1. Zn/Zr co-substituted AlN in the layered hexagonal phase, kept flat, with cation-site fractions of 4.17% and 4.17%, respectively, σ = 0, single SQS configuration, Al44Zn2Zr2N48: r²SCAN+rVV10 mean Bader charge of Al 2.52 e, mean Bader charge of Zn 1.15 e, mean Bader charge of Zr 2.33 e, mean Bader charge of N -2.46 e
2. w-Al0.67Sc0.33N:La with La at 8.33% of cation sites, σ = 0, single SQS configuration, Al28Sc16La4N48: r²SCAN+rVV10 mean Bader charge of Al 2.48 e, mean Bader charge of Sc 1.88 e, mean Bader charge of La 1.79 e, mean Bader charge of N -2.22 e
3. zincblende AlN with 33.3% Dy cation substitution, σ = 0, single SQS configuration, Al32Dy16N48: r²SCAN+rVV10 mean Bader charge of Al 2.48 e, mean Bader charge of Dy 1.85 e, mean Bader charge of N -2.27 e
4. wurtzite Al0.75Sc0.25N with Mg on 8.33% of the cation sites and Hf on 8.33% of the cation sites, stress-free, one quasi-random Al28Sc12Hf4Mg4N48 cell: r²SCAN+rVV10 mean Bader charge of Al 2.49 e, mean Bader charge of Hf 2.32 e, mean Bader charge of Sc 1.89 e, mean Bader charge of Mg 1.70 e, mean Bader charge of N -2.26 e
5. t-phase HfO2 (P42/nmc) with 6.25% Al (cation-site basis) and 1.56% compensating O vacancies (O-site basis), on a (111) polar-phase template at -3% epitaxial strain, in its own energetically favored orientation, one Hf30Al2O63 quasirandom configuration: r²SCAN+rVV10 (remark: the tetragonal cell is distorted, and is tetragonal only on average) mean Bader charge of Al 2.58 e, mean Bader charge of Hf 2.72 e, mean Bader charge of O -1.38 e
6. Al0.67Sc0.33N with 18.8% cation-site Hf doping compensated by 6.25% cation-site vacancies in the layered-hexagonal (h-BN-type) phase, layers held planar, σ = 0, single SQS configuration, Al20Sc16Hf9N48: r²SCAN+rVV10 mean Bader charge of Al 2.50 e, mean Bader charge of Sc 1.89 e, mean Bader charge of Hf 2.34 e, mean Bader charge of N -2.11 e
7. zincblende AlN with 16.7% Sc cation substitution, σ = 0, single SQS configuration, Al40Sc8N48: r²SCAN+rVV10 mean Bader charge of Al 2.49 e, mean Bader charge of Sc 1.87 e, mean Bader charge of N -2.38 e
8. yttrium-doped Al0.83Sc0.17N, rocksalt phase, doping level 4.17% of cation sites, σ = 0, single SQS configuration, Al38Sc8Y2N48: r²SCAN+rVV10 mean Bader charge of Al 2.53 e, mean Bader charge of Sc 1.89 e, mean Bader charge of Y 1.96 e, mean Bader charge of N -2.40 e
9. Mg and Zr co-doped wurtzite AlN (16.7% and 16.7% of cation sites, respectively), (0001) film, +3% biaxial strain, one Al32Mg8Zr8N48 SQS: r²SCAN+rVV10 mean Bader charge of Al 2.49 e, mean Bader charge of Mg 1.70 e, mean Bader charge of Zr 2.31 e, mean Bader charge of N -2.33 e
10. layered hexagonal AlN alloyed with Lu (8.33% of the cation sublattice), flat layers imposed, in-plane lattice fixed to that of wurtzite (0001) at +1% biaxial strain, one Al44Lu4N48 special quasirandom structure: r²SCAN+rVV10 mean Bader charge of Al 2.52 e, mean Bader charge of Lu 1.90 e, mean Bader charge of N -2.47 e
11. O-doped wurtzite AlN with O on 6.25% of anion sites and charge-compensating vacancies on 2.08% of cation sites, film orientation: (0001), biaxial strain: 0%, cell: Al47N45O3: r²SCAN+rVV10 mean Bader charge of Al 2.50 e, mean Bader charge of N -2.50 e, mean Bader charge of O -1.75 e
12. Zn and Ti co-doped wurtzite AlN (16.7% and 16.7% of cation sites, respectively), σ = 0, single SQS configuration, Al32Zn8Ti8N48: r²SCAN+rVV10 mean Bader charge of Al 2.50 e, mean Bader charge of Zn 1.11 e, mean Bader charge of Ti 2.04 e, mean Bader charge of N -2.19 e